DFT results

Crystal  Symmetry  System  Method  Remark  Result
(010) KNp(SO4)2 surface  No. 2  O-terminated, with O and K beneath, from the bulk band edges  r²SCAN  -  ionization potential 4.7 eV
(001) GeAsTe3 surface  No. 11  As-terminated, with Te beneath  r2SCAN+rVV10  -  work function 4.2 eV
yttrium scandium nitride Y2ScN3  No. 164  S replacing N, Wyckoff 2d, x = 1/3, y = 2/3, z = 0.85, chemical potentials most favourable to this defect  r2SCAN with HSE06 band edges  further charges may be stable  formation energy with Fermi level at valence band top (charge +1) -0.46 eV; formation energy with Fermi level at valence band top (charge 0) 0.53 eV
strontium calcium vanadium oxide SrCa2V2O8  No. 148  (01-12) surface plane, O-terminated, with Ca beneath, from the bulk band edges  r²SCAN  -  electron affinity 2.8 eV
(100) NiSn(SO4)2 surface  No. 12  terminated by a half layer of O, with O beneath, from the bulk band edges  r2SCAN+U  -  ionization potential 8.0 eV
aluminum arsenide AlAs  -  O diffusing interstitially, zinc-blende, q=-2  HSE06  -  migration barrier (in all three dimensions) 2.43 eV
yttrium scandium oxide YSc3O  No. 14  (001) surface plane, Sc2O-terminated, with YSc beneath  r²SCAN  -  tensile surface stress averaged over directions 1.0 N/m
α-Al2O3  No. 167  Rh replacing Al  DD-RSH-CAM  further charges may be stable  transition level above valence band (+4/+3) 0.56 eV; transition level below conduction band (+4/+3) 9.49 eV; transition level above valence band (+3/+2) 0.98 eV; transition level below conduction band (+3/+2) 9.08 eV; transition level above valence band (+2/+1) 1.05 eV; transition level below conduction band (+2/+1) 9.00 eV